We ran r²SCAN+rVV10 on (Mg, Ge)-codoped w-GaN with Mg on 4.17% and Ge on 4.17% of cation sites (stress-free, one quasi-random Ga44Mg2Ge2N48 cell) and found that its effective coordination number of Ga is 4.0, its mean bond length of Ga is 1.944 Å, its effective coordination number of Mg is 4.0, its mean bond length of Mg is 2.036 Å, its effective coordination number of Ge is 4.0 and its mean bond length of Ge is 1.878 Å.

We ran r2SCAN on tungsten antisite on the aluminum site paired with aluminum interstitial in Al₅W (P6₃22) (lowest such form found) and found that its relaxation volume (216-site supercell) is 26.1 Å³.

When single W atom on freestanding 1H-MoTe₂ monolayer with one Te vacancy in the top Te layer is calculated with RPBE on r²SCAN+rVV10 geometries (remark: not checked against measurements; from below, a trap on the path costs more to leave; assumes that the spin changes freely), the barrier to pass through the sheet from where it lands (from above) is 4.57 eV and the barrier to pass through the sheet from where it lands (from below) is 0.29 eV.

When the reaction Cu(hfac)2 → Cu(hfac)* + hfac* (Cu(hfac)2 = bis(hexafluoroacetylacetonato)copper) on bare Cu(111) (1.48 nm² cell, gas at 10 Pa) is calculated with transition-state theory on optB88-vdW//r²SCAN+rVV10 (remark: r2SCAN+rVV10 missed its lab check on sticking probabilities; a lower, reacted state exists; the adsorbed molecule has a nearly broken bond; the product can fall back, so it assumes a further step that takes 1 s), the log10 of the net rate per site in s⁻¹, ignoring competing reactions (150 °C) is 1.4, the log10 of the net rate per site in s⁻¹, ignoring competing reactions (250 °C) is 1.0, the log10 of the net rate per site in s⁻¹, ignoring competing reactions (350 °C) is 0.6 and the log10 of the net rate per site in s⁻¹, ignoring competing reactions (450 °C) is -0.1.